- Zn5Pd2Ir [No. 139]: r2SCAN ρλ figure of merit along the worst transport axis 14.8 ×10⁻¹⁶ Ω m²
- Cu2GaSe2S [Cc]: r2SCAN ρλ figure of merit along the worst transport axis 36.2 ×10⁻¹⁶ Ω m²
- Al6MoZr [No. 123]: r2SCAN ρλ figure of merit along the worst transport axis 34.2 ×10⁻¹⁶ Ω m²
- PtFeMg2O6 [No. 146]: r2SCAN+U ρλ figure of merit along the worst transport axis 54.2 ×10⁻¹⁶ Ω m², transport spin polarization 100 %